Relaxed structures from a DFT study of an ordered monolayer of the phosphonic acid C11H25O4P (R-PO(OH)2 → RPO3H* + ½ H2, R = 11-hydroxyundecyl) on bare Al(111)

They can include metastable forms, forms that only their symmetry keeps from distorting, and reference structures, such as a clean host or a free molecule. Many lattices were held, and may come from another functional. Learned potentials proposed many of the starting structures, and made any amorphous part.

A slab (12 Al, 11 C, 24 H, 4 O and 1 P atoms), relaxed in rev-vdW-DF2 with the first 6 atoms held:
52
Lattice="-4.2304 -2.4424 0 0 -4.8848 0 0 0 42" pbc="T T F"
Al -2.82 -3.257 1
Al 0 -3.257 1
Al -1.41 -0.814 1
Al -1.41 -4.071 3.303
Al -2.82 -1.628 3.303
Al 0 -1.628 3.303
Al -2.781 -4.864 5.705
Al -4.226 -2.483 5.711
Al -1.447 -2.415 5.73
Al -0.004 -3.257 7.888
Al -1.39 -5.685 8.281
Al -2.827 -3.268 8.255
O -2.898 -3.107 10.225
O -1.421 -1.007 10.201
H -3.593 -4.768 10.745
P -2.524 -1.785 10.922
O -3.796 -5.7 11.049
H -1.143 -2.74 12.58
C -2.078 -2.158 12.627
H -3.396 -3.861 12.826
H -1.857 -1.195 13.123
H -4.094 -7.234 13.425
C -3.158 -2.938 13.384
H -1.75 -3.851 14.749
C -2.72 -3.317 14.801
H -3.933 -5.1 14.907
H -2.53 -2.401 15.394
C -3.736 -4.199 15.521
H -0.474 -1.222 15.59
H -2.316 -5.152 16.847
C -3.291 -4.63 16.918
H -0.253 -3.99 16.989
H -3.107 -3.734 17.541
C -0.065 -3.099 17.62
H -1.039 -2.576 17.698
H -2.868 -6.503 18.931
C -3.848 -5.992 19.01
H -0.781 -0.483 19.052
H -3.672 -5.103 19.646
C -0.616 -4.479 19.693
H -1.599 -3.973 19.763
H -3.415 -2.97 21.025
C -0.182 -4.936 21.086
H -1.307 -1.904 21.064
H -0.065 -4.055 21.743
C -1.169 -1.027 21.723
H -2.158 -5.426 21.817
H -3.932 -4.392 23.024
C -0.716 -1.52 23.092
O -1.544 -2.581 23.606
H -0.674 -0.676 23.809
H -2.405 -2.202 23.864

A slab (12 Al, 11 C, 24 H, 4 O and 1 P atoms), relaxed in rev-vdW-DF2 with the first 6 atoms held:
52
Lattice="-4.2304 -2.4424 0 0 -4.8848 0 0 0 42" pbc="T T F"
Al -2.82 -3.257 1
Al 0 -3.257 1
Al -1.41 -0.814 1
Al -1.41 -4.071 3.303
Al -2.82 -1.628 3.303
Al 0 -1.628 3.303
Al -2.783 -4.864 5.696
Al -4.23 -2.491 5.746
Al -1.446 -2.42 5.708
Al -4.227 -5.671 7.894
Al -1.437 -5.692 8.281
Al -2.808 -3.24 8.28
O -1.254 -0.895 10.207
O -2.93 -3.111 10.253
H -1.138 -3.339 10.771
P -0.035 -0.338 10.944
O -0.235 -3.637 11.084
H -4.163 -4.464 12.599
C -4.193 -3.365 12.647
H -2.063 -3.089 12.883
H -0.913 -0.628 13.129
C -2.988 -2.835 13.429
H -3.023 -6.614 13.479
H -2.951 -4.523 14.778
C -2.908 -3.418 14.84
H -0.758 -3.301 14.972
H -3.797 -3.114 15.426
C -1.637 -3.011 15.58
H -1.594 -1.906 15.66
H -1.575 -4.731 16.89
H -3.584 -5.99 17.049
C -1.511 -3.628 16.972
H -2.375 -3.322 17.593
C -0.213 -3.253 17.682
H -0.153 -2.151 17.775
H -0.128 -0.104 18.972
C -0.064 -3.887 19.064
H -2.136 -1.377 19.116
H -0.918 -3.59 19.701
C -2.986 -5.96 19.758
H -2.917 -4.858 19.845
H -2.924 -2.803 21.06
C -2.824 -1.703 21.142
H -0.656 -1.693 21.143
H -3.646 -6.25 21.798
C -1.486 -1.368 21.796
H -1.393 -5.156 21.905
H -1.478 -3.116 23.075
C -1.316 -2.027 23.159
O -4.215 -4.324 23.689
H -2.066 -1.631 23.871
H -4.092 -3.394 23.959

A slab (12 Al, 11 C, 24 H, 4 O and 1 P atoms), relaxed in rev-vdW-DF2 with the first 6 atoms held:
52
Lattice="-4.2304 -2.4424 0 0 -4.8848 0 0 0 42" pbc="T T F"
Al -2.82 -3.257 1
Al 0 -3.257 1
Al -1.41 -0.814 1
Al -1.41 -4.071 3.303
Al -2.82 -1.628 3.303
Al 0 -1.628 3.303
Al -2.86 -4.866 5.744
Al -1.41 -2.489 5.707
Al -4.195 -2.428 5.698
Al -1.387 -0.84 7.895
Al -2.802 -3.271 8.287
Al -0.009 -3.299 8.257
O -0.001 -3.104 10.165
O -2.758 -3.45 10.281
H -2.099 -1.811 10.818
P -3.157 -4.782 10.941
O -1.89 -5.754 11.093
C -3.686 -4.489 12.637
H -0.303 -1.346 12.592
H -0.547 -3.912 12.695
H -2.857 -3.983 13.163
C -4.075 -5.795 13.34
H -3.181 -6.439 13.44
H -1.385 -2.519 14.612
C -0.468 -3.133 14.717
H -1.49 -5.038 14.791
H -4.011 -4.981 15.349
C -0.809 -4.441 15.428
H -4.118 -2.606 15.53
H -2.367 -3.646 16.703
C -1.441 -4.245 16.805
H -2.444 -6.161 16.885
H -0.763 -3.642 17.439
C -1.763 -5.557 17.516
H -0.836 -1.271 17.612
H -3.315 -4.77 18.804
C -2.387 -5.367 18.898
H -3.393 -2.393 18.976
H -1.706 -4.764 19.528
C -2.702 -1.798 19.604
H -1.775 -2.4 19.682
H -0.001 -3.458 20.924
C -3.307 -6.504 20.997
H -0.06 -1.109 21.045
H -2.615 -5.918 21.629
C -3.616 -2.948 21.68
H -2.685 -3.531 21.799
H -0.994 -4.687 22.95
C -0.028 -0.334 23.043
O -0.229 -1.651 23.604
H -3.607 -2.168 23.701
H -0.715 -1.554 24.443

A slab (28 Al, 22 C, 48 H, 8 O and 2 P atoms), relaxed in rev-vdW-DF2 with the first 14 atoms held:
108
Lattice="-9.8709 -2.4424 0 0 -4.8848 0 0 0 42" pbc="T T F"
Al -7.051 -5.699 1
Al -4.23 -5.699 1
Al -8.461 -3.257 1
Al -5.641 -3.257 1
Al -2.82 -3.257 1
Al 0 -3.257 1
Al -1.41 -0.814 1
Al -8.461 -6.513 3.303
Al -7.051 -4.071 3.303
Al -4.23 -4.071 3.303
Al -1.41 -4.071 3.303
Al -5.641 -1.628 3.303
Al -2.82 -1.628 3.303
Al 0 -1.628 3.303
Al -8.409 -4.856 5.643
Al -5.645 -4.922 5.647
Al -2.876 -4.858 5.634
Al -9.851 -2.477 5.568
Al -1.438 -2.473 5.571
Al -7.073 -2.423 5.649
Al -4.225 -2.422 5.639
Al -9.841 -5.787 7.802
Al -1.434 -0.874 7.81
Al -5.664 -3.259 7.893
Al -2.761 -3.261 8.15
Al -7.055 -5.758 8.261
Al -4.245 -5.729 8.274
Al -8.557 -3.308 8.317
O -2.572 -3.492 10.031
O -7.102 -5.567 10.16
O -4.176 -5.507 10.225
O -8.728 -3.566 10.28
P -3.513 -4.3 10.928
H -9.173 -6.759 10.958
P -8.15 -4.819 10.988
H -4.567 -2.392 11.034
O -9.308 -5.856 11.365
O -4.597 -3.268 11.511
H -1.876 -0.757 11.864
C -2.64 -4.988 12.334
H -6.796 -3.438 12.313
H -5.984 -5.856 12.613
C -7.464 -4.28 12.555
H -1.414 -3.248 12.755
H -3.34 -5.666 12.856
H -8.298 -3.884 13.163
C -6.691 -5.368 13.308
C -1.981 -4.011 13.313
H -0.291 -0.415 13.602
H -7.386 -6.155 13.656
H -2.757 -3.485 13.9
H -5.245 -3.991 14.118
C -1.035 -4.779 14.237
C -5.92 -4.784 14.492
H -4.438 -1.48 14.581
H -9.588 -5.582 14.769
H -1.599 -0.695 14.755
H -6.627 -4.281 15.181
C -5.108 -5.816 15.274
C -0.291 -3.941 15.275
H -8.493 -2.858 15.443
H -5.784 -1.695 15.703
H -1.018 -3.428 15.936
H -3.626 -4.394 15.952
C -9.222 -2.364 16.117
C -4.277 -5.178 16.386
H -2.737 -1.811 16.471
H -9.805 -3.186 16.576
H -7.852 -5.695 16.766
H -4.954 -4.649 17.087
C -8.457 -6.508 17.213
C -3.417 -1.283 17.169
H -6.851 -3.068 17.331
H -4.061 -2.066 17.614
H -1.969 -4.697 17.823
H -9.176 -6.013 17.895
C -7.551 -2.556 18.021
C -2.595 -5.495 18.269
H -0.996 -2.06 18.344
H -8.167 -3.361 18.468
H -6.12 -5.952 18.672
H -3.281 -4.98 18.97
C -1.704 -1.576 19.046
C -6.749 -1.861 19.12
H -5.196 -3.364 19.212
H -2.318 -2.394 19.47
H -7.436 -6.226 19.815
H -0.352 -4.927 19.752
C -5.867 -2.827 19.913
H -9.125 -4.732 20.131
C -0.917 -0.898 20.169
H -6.496 -3.606 20.384
H -4.351 -1.394 20.515
C -9.82 -4.293 20.871
H -1.626 -0.48 20.909
C -5.024 -2.135 20.986
H -3.599 -3.762 21.081
H -0.518 -2.688 21.319
H -8.454 -2.743 21.524
H -5.675 -1.572 21.679
C -4.187 -3.125 21.774
C -8.994 -3.606 21.951
H -4.842 -3.791 22.365
O -7.966 -4.449 22.501
O -3.293 -2.391 22.639
H -9.657 -3.223 22.754
H -8.392 -5.217 22.926
H -2.965 -3.004 23.321

A slab (28 Al, 22 C, 48 H, 8 O and 2 P atoms), relaxed in rev-vdW-DF2 with the first 14 atoms held:
108
Lattice="-9.8709 -2.4424 0 0 -4.8848 0 0 0 42" pbc="T T F"
Al -7.051 -5.699 1
Al -4.23 -5.699 1
Al -8.461 -3.257 1
Al -5.641 -3.257 1
Al -2.82 -3.257 1
Al 0 -3.257 1
Al -1.41 -0.814 1
Al -8.461 -6.513 3.303
Al -7.051 -4.071 3.303
Al -4.23 -4.071 3.303
Al -1.41 -4.071 3.303
Al -5.641 -1.628 3.303
Al -2.82 -1.628 3.303
Al 0 -1.628 3.303
Al -8.421 -4.913 5.591
Al -2.846 -4.921 5.633
Al -4.276 -2.427 5.604
Al -1.425 -2.415 5.551
Al -0.032 -0.011 5.579
Al -5.636 -4.888 5.707
Al -7.032 -2.428 5.655
Al -2.861 -3.227 7.792
Al -0.014 -3.25 7.835
Al -8.463 -3.352 7.851
Al -1.374 -0.809 8.13
Al -4.284 -5.771 8.321
Al -5.678 -3.359 8.299
Al -7.121 -5.824 8.364
O -1.437 -0.472 9.977
O -3.959 -5.75 10.271
O -5.703 -3.25 10.337
O -7.315 -6.125 10.386
H -3.938 -3.251 10.692
P -2.694 -5.062 10.803
H -7.912 -4.539 10.829
O -2.979 -3.482 10.86
O -8.161 -3.579 10.985
P -6.911 -2.586 11.023
H -0.898 -3.683 12.142
C -2.229 -5.393 12.505
H -2.028 -1.584 12.632
H -5.468 -5.477 12.785
C -6.672 -2.393 12.803
H -0.087 -0.219 12.773
C -1.009 -4.507 12.871
H -3.093 -5.127 13.131
H -4.55 -2.076 13.064
H -6.633 -3.422 13.211
H -7.629 -1.964 13.154
C -5.497 -1.564 13.314
H -9.814 -4.575 13.856
C -1.128 -3.897 14.268
H -2.089 -3.349 14.342
H -8.892 -5.914 14.54
C -9.859 -5.381 14.613
C -5.6 -6.223 14.828
H -4.397 -4.432 14.817
H -6.567 -5.73 15.05
H -1.184 -4.698 15.03
H -3.499 -1.011 15.241
H -5.636 -2.317 15.349
C -4.464 -5.375 15.397
H -8.84 -2.973 15.647
C -0.114 -2.335 16.012
H -1.088 -1.813 16.1
H -7.882 -4.325 16.252
C -8.856 -3.81 16.37
H -3.449 -3.207 16.708
H -0.147 -3.15 16.76
C -4.607 -5.021 16.878
H -5.581 -4.522 17.046
H -2.505 -4.615 17.195
C -3.477 -4.107 17.355
H -7.833 -6.327 17.484
H -4.63 -5.946 17.487
C -8.965 -3.264 17.793
H -0.068 -0.306 17.915
H -6.859 -2.81 18.029
C -7.835 -2.307 18.176
H -8.987 -4.11 18.506
H -2.437 -1.85 18.511
C -3.573 -3.661 18.814
H -4.546 -3.162 18.99
H -1.464 -3.227 19.03
C -2.433 -2.717 19.201
H -6.868 -4.829 19.311
H -3.565 -4.55 19.475
C -7.936 -6.695 19.619
H -8.928 -6.228 19.778
H -5.848 -6.171 19.868
C -6.84 -5.697 19.994
H -1.36 -0.398 20.238
H -7.89 -2.674 20.306
C -2.482 -2.211 20.642
H -0.373 -1.763 20.792
H -3.455 -1.71 20.822
C -1.337 -1.244 20.949
H -2.437 -3.065 21.342
C -6.98 -5.193 21.425
H -8 -4.804 21.59
H -5.184 -4.412 21.702
O -6.104 -4.087 21.722
H -6.821 -6.021 22.142
C -1.378 -0.684 22.365
H -2.358 -5.102 22.564
O -0.413 -4.518 22.571
H -9.398 -2.479 22.63
H -1.241 -1.494 23.106

A slab (28 Al, 22 C, 48 H, 8 O and 2 P atoms), relaxed in rev-vdW-DF2 with the first 14 atoms held:
108
Lattice="-9.8709 -2.4424 0 0 -4.8848 0 0 0 42" pbc="T T F"
Al -7.051 -5.699 1
Al -4.23 -5.699 1
Al -8.461 -3.257 1
Al -5.641 -3.257 1
Al -2.82 -3.257 1
Al 0 -3.257 1
Al -1.41 -0.814 1
Al -8.461 -6.513 3.303
Al -7.051 -4.071 3.303
Al -4.23 -4.071 3.303
Al -1.41 -4.071 3.303
Al -5.641 -1.628 3.303
Al -2.82 -1.628 3.303
Al 0 -1.628 3.303
Al -8.453 -4.875 5.603
Al -2.815 -4.906 5.621
Al -7.068 -2.485 5.628
Al -4.284 -2.418 5.618
Al -1.428 -2.419 5.585
Al -0.006 -0.05 5.642
Al -5.604 -4.856 5.676
Al -0.001 -3.236 7.814
Al -7.063 -5.745 7.883
Al -2.825 -3.214 7.853
Al -4.204 -5.719 8.118
Al -5.685 -3.263 8.316
Al -1.413 -0.766 8.266
Al -8.452 -3.31 8.358
O -4.253 -5.643 9.989
O -5.582 -3.449 10.249
O -1.269 -0.601 10.181
O -8.626 -3.447 10.255
H -0.705 -3.272 10.368
P -4.99 -4.693 10.933
P -0.099 -1.236 10.964
H -6.298 -6.4 11.214
O -0.426 -2.791 11.195
H -3.031 -3.674 11.628
O -6.141 -5.536 11.669
C -3.825 -4.195 12.198
H -8.479 -6.365 12.393
H -3.373 -5.129 12.58
C -0.032 -0.649 12.674
H -0.923 -4.896 12.808
H -4.857 -2.433 12.949
H -7.759 -2.973 13.017
C -8.645 -2.317 13.089
C -4.316 -3.311 13.346
H -0.166 -1.538 13.315
H -2.403 -2.339 13.493
H -5.032 -3.865 13.982
C -3.118 -2.841 14.174
H -7.545 -4.917 14.284
C -8.8 -6.665 14.515
H -9.748 -6.093 14.58
H -2.579 -3.724 14.572
H -6.696 -6.324 14.925
H -4.026 -1.029 14.937
C -7.653 -5.769 14.983
H -8.915 -2.629 15.22
C -3.46 -1.9 15.325
H -1.539 -0.903 15.344
H -4.138 -2.409 16.038
C -2.212 -1.41 16.062
H -6.679 -3.445 16.195
C -7.859 -5.246 16.408
H -1.645 -2.282 16.443
H -8.831 -4.717 16.467
H -5.772 -4.835 16.805
H -3.094 -4.477 16.825
C -6.746 -4.312 16.883
H -7.94 -6.104 17.105
C -2.529 -5.348 17.215
H -0.603 -4.348 17.266
H -3.21 -0.967 17.926
C -1.298 -4.844 17.971
H -5.774 -1.992 18.071
C -6.925 -3.804 18.317
H -7.897 -3.28 18.407
H -0.742 -0.821 18.391
H -4.825 -3.387 18.592
H -2.208 -3.011 18.633
C -5.793 -2.87 18.746
H -6.978 -4.668 19.009
C -1.69 -3.879 19.086
H -9.649 -5.309 19.329
H -2.437 -4.36 19.745
H -4.782 -5.412 19.893
C -0.543 -3.363 19.957
C -5.859 -2.386 20.197
H -3.755 -1.93 20.239
H -6.829 -1.88 20.38
H -0.041 -4.212 20.457
H -1.559 -1.534 20.479
C -4.702 -1.437 20.518
H -5.824 -3.257 20.879
C -1.094 -2.39 20.999
H -9.104 -3.798 21.443
H -1.895 -2.89 21.572
C -4.617 -5.894 21.98
C -0.08 -1.833 21.975
O -3.612 -4.887 22.193
H -5.576 -5.443 22.295
H -2.752 -5.311 22.404
H -9.546 -5.075 22.623
H -4.435 -1.89 22.623
O -0.783 -0.847 22.771
H -0.23 -0.578 23.526

A slab (28 Al, 22 C, 48 H, 8 O and 2 P atoms), relaxed in rev-vdW-DF2 with the first 14 atoms held:
108
Lattice="-9.8709 -2.4424 0 0 -4.8848 0 0 0 42" pbc="T T F"
Al -7.051 -5.699 1
Al -4.23 -5.699 1
Al -8.461 -3.257 1
Al -5.641 -3.257 1
Al -2.82 -3.257 1
Al 0 -3.257 1
Al -1.41 -0.814 1
Al -8.461 -6.513 3.303
Al -7.051 -4.071 3.303
Al -4.23 -4.071 3.303
Al -1.41 -4.071 3.303
Al -5.641 -1.628 3.303
Al -2.82 -1.628 3.303
Al 0 -1.628 3.303
Al -8.465 -4.853 5.588
Al -5.611 -4.873 5.622
Al -2.86 -4.869 5.616
Al -9.848 -2.455 5.607
Al -7.043 -2.468 5.605
Al -1.456 -2.467 5.588
Al -4.241 -2.429 5.763
Al -1.436 -0.851 7.847
Al -7.093 -5.698 7.858
Al -0.012 -3.252 7.86
Al -5.709 -3.321 8.138
Al -4.241 -5.699 8.204
Al -8.514 -3.254 8.158
Al -2.728 -3.332 8.27
O -4.304 -5.948 10.109
O -5.512 -3.283 10.135
O -8.696 -3.004 10.054
O -2.94 -3.222 10.165
P -4.227 -2.511 10.637
H -6.376 -4.213 10.898
O -7.205 -4.593 11.448
P -8.342 -3.487 11.434
H -0.14 -2.662 11.662
H -7.582 -6.325 11.844
H -0.697 -1.069 12.174
C -9.731 -4.228 12.279
O -7.856 -2.267 12.335
C -4.31 -2.462 12.433
H -4.948 -4.539 12.495
H -5.207 -1.857 12.649
H -3.445 -1.875 12.788
C -4.422 -3.82 13.142
H -3.415 -4.244 13.305
H -0.918 -3.893 13.576
C -9.495 -4.623 13.744
H -8.554 -5.193 13.837
H -1.72 -2.455 14.217
H -6.134 -3.164 14.269
C -0.778 -3.036 14.264
H -9.378 -3.714 14.362
H -6.075 -5.654 14.453
C -5.181 -3.691 14.466
C -5.494 -5.019 15.148
H -4.616 -3.038 15.159
H -4.557 -5.571 15.355
H -1.86 -5.282 15.405
H -9.505 -6.58 15.736
C -0.581 -3.564 15.683
C -1.743 -4.45 16.128
H -2.685 -3.869 16.069
H -7.213 -4.277 16.226
C -6.287 -4.846 16.443
H -0.465 -2.717 16.388
H -7.237 -1.902 16.416
C -6.658 -6.161 17.123
H -5.71 -4.217 17.149
H -2.928 -1.813 17.195
H -5.738 -1.849 17.346
C -1.598 -5.025 17.534
H -0.669 -0.74 17.595
H -3.714 -5.28 17.902
C -2.79 -1.005 17.943
H -8.384 -5.397 18.177
H -1.474 -4.2 18.262
C -7.463 -5.968 18.407
H -8.407 -3.026 18.392
H -4.038 -3.243 18.967
H -6.888 -5.335 19.11
C -7.843 -2.389 19.1
H -6.926 -2.957 19.346
C -2.651 -1.624 19.331
H -1.738 -2.251 19.358
C -3.853 -2.471 19.742
H -4.76 -1.838 19.763
H -9.582 -6.493 20.111
H -2.495 -0.825 20.08
H -9.599 -4.134 20.312
C -8.671 -2.184 20.368
H -5.128 -4.681 20.631
C -9.075 -3.492 21.044
H -8.108 -6.439 21.082
H -2.771 -3.797 21.067
C -3.669 -3.151 21.099
H -8.177 -4.051 21.363
C -4.864 -4.021 21.476
H -5.746 -3.384 21.687
H -3.508 -2.383 21.879
H -1.009 -0.268 21.965
H -1.069 -2.56 22.294
C -0.104 -0.84 22.257
O -4.602 -4.91 22.57
O -0.474 -2.071 22.893
H -9.456 -2.692 23.028
H -4.466 -4.381 23.378

A slab (16 Al, 11 C, 24 H, 4 O and 1 P atoms), relaxed in rev-vdW-DF2 with the first 8 atoms held:
56
Lattice="-5.6405 0 0 0 -4.8848 0 0 0 42" pbc="T T F"
Al -2.82 -3.257 1
Al 0 -3.257 1
Al -4.23 -0.814 1
Al -1.41 -0.814 1
Al -4.23 -4.071 3.303
Al -1.41 -4.071 3.303
Al -2.82 -1.628 3.303
Al 0 -1.628 3.303
Al -1.392 -2.454 5.638
Al -2.834 -0.017 5.634
Al -5.602 -4.841 5.708
Al -4.269 -2.404 5.658
Al -2.853 -3.272 7.852
Al -1.383 -0.852 7.896
Al -0.058 -3.262 8.247
Al -4.177 -0.839 8.262
O -0.071 -3.517 10.144
O -4.101 -0.651 10.231
P -4.625 -4.258 10.932
H -3.581 -2.325 10.878
O -3.415 -3.252 11.214
H -0.566 -1.675 11.918
H -1.65 -0.313 12.215
C -5.203 -4.732 12.564
C -0.746 -0.822 12.599
H -5.437 -3.802 13.111
H -4.322 -0.289 13.067
H -2.024 -3.146 13.51
H -3.081 -1.8 13.901
C -0.969 -1.321 14.031
C -2.136 -2.293 14.204
H -0.039 -1.811 14.383
H -1.112 -0.453 14.703
H -3.339 -4.618 15.175
H -4.381 -3.249 15.571
C -2.265 -2.796 15.643
C -3.438 -3.753 15.86
H -1.323 -3.301 15.936
H -2.364 -1.933 16.329
H -4.622 -1.199 16.806
H -0.029 -4.712 17.163
C -3.563 -4.262 17.298
C -4.739 -0.335 17.489
H -2.622 -4.774 17.58
H -3.659 -3.405 17.991
H -0.36 -2.644 18.38
H -1.402 -1.245 18.646
C -4.925 -0.845 18.921
C -0.505 -1.762 19.035
H -4.02 -1.388 19.255
H -5.032 -4.869 19.609
H -1.817 -3.876 19.984
C -0.81 -2.242 20.449
O -1.992 -3.062 20.494
H -5.58 -2.776 20.876
H -1.028 -1.388 21.113

A slab (16 Al, 11 C, 24 H, 4 O and 1 P atoms), relaxed in rev-vdW-DF2 with the first 8 atoms held:
56
Lattice="2.8203 4.8848 0 -2.8203 4.8848 0 0 0 42" pbc="T T F"
Al 0 1.628 1
Al -1.41 4.071 1
Al 1.41 4.071 1
Al 0 6.513 1
Al 0 3.257 3.303
Al -1.41 5.699 3.303
Al 1.41 5.699 3.303
Al 0 8.141 3.303
Al -1.399 2.445 5.648
Al 0.008 4.877 5.645
Al 1.391 2.455 5.685
Al 2.788 4.904 5.721
Al -1.358 4.041 7.939
Al 0.046 6.494 7.906
Al 0.058 1.631 8.346
Al 1.43 4.034 8.394
O 0.009 1.493 10.232
O 1.499 4.19 10.285
H 0.068 6.624 10.815
P 1.911 5.458 11.052
O 0.618 6.265 11.557
H -2.138 4.258 12.244
C 2.737 4.989 12.57
H -1.685 6.777 12.617
H 2.016 4.436 13.198
C 0.583 1.259 13.331
H -0.19 1.901 13.794
H -0.602 4.872 13.922
H 0.163 7.219 14.251
C -1.272 5.617 14.396
C -0.412 6.702 15.043
H -1.838 5.071 15.176
H -1.062 7.469 15.51
H 1.176 5.354 15.623
H -0.756 2.802 15.933
C 0.551 6.143 16.091
C 1.464 7.195 16.723
H -0.027 5.634 16.887
H 0.843 7.996 17.172
H 0.206 0.943 17.337
H 1.088 3.279 17.657
C -0.422 1.736 17.79
C 0.481 2.786 18.441
H 1.794 6.116 18.569
H -0.142 3.579 18.897
H -0.823 6.26 19.083
H 0.138 8.601 19.262
C -1.408 7.098 19.511
C -0.45 8.147 20.081
H 0.806 1.782 20.33
H 1.782 4.077 20.546
H 1.065 6.715 20.674
C 0.518 7.57 21.106
O -1.28 3.617 21.507
H -1.715 4.393 21.906
H -0.034 7.196 21.991

A slab (16 Al, 11 C, 24 H, 4 O and 1 P atoms), relaxed in rev-vdW-DF2 with the first 8 atoms held:
56
Lattice="-5.6405 0 0 0 -4.8848 0 0 0 42" pbc="T T F"
Al -2.82 -3.257 1
Al 0 -3.257 1
Al -4.23 -0.814 1
Al -1.41 -0.814 1
Al -4.23 -4.071 3.303
Al -1.41 -4.071 3.303
Al -2.82 -1.628 3.303
Al 0 -1.628 3.303
Al -4.214 -2.459 5.63
Al -0.014 -0.022 5.635
Al -2.782 -4.852 5.651
Al -1.446 -2.401 5.703
Al -0.009 -3.315 7.874
Al -4.185 -0.843 7.865
Al -2.846 -3.31 8.162
Al -1.326 -0.839 8.308
O -2.924 -3.098 10.041
O -1.33 -1.073 10.284
P -1.966 -2.319 10.947
H -0.93 -4.242 11.032
O -0.834 -3.337 11.444
H -3.594 -1.053 12.058
H -4.12 -3.55 12.32
C -2.862 -1.802 12.414
C -3.576 -2.978 13.092
H -2.166 -1.284 13.099
H -2.827 -3.659 13.536
H -5.274 -1.799 13.713
H -0.251 -4.216 13.89
C -4.576 -2.535 14.158
C -5.375 -3.706 14.726
H -4.048 -2.005 14.976
H -4.682 -4.451 15.162
H -1.435 -2.522 15.358
H -2.138 -0.048 15.462
C -0.761 -3.294 15.78
C -1.593 -4.462 16.306
H -0.24 -2.808 16.629
H -0.916 -0.359 16.7
H -3.264 -3.273 17.004
H -3.99 -0.793 17.053
C -2.593 -4.063 17.391
C -3.434 -0.348 17.901
H -2.041 -3.612 18.24
H -2.756 -1.148 18.259
H -5.074 -4.039 18.643
H -0.19 -1.553 18.568
C -4.424 -4.857 19.005
C -5.293 -1.149 19.449
H -4.66 -1.97 19.831
H -3.875 -4.451 19.877
H -2.16 -2.013 20.091
H -1.263 -4.783 20.219
C -0.675 -0.787 20.522
O -1.542 -1.891 20.836
H -0.171 -0.53 21.466
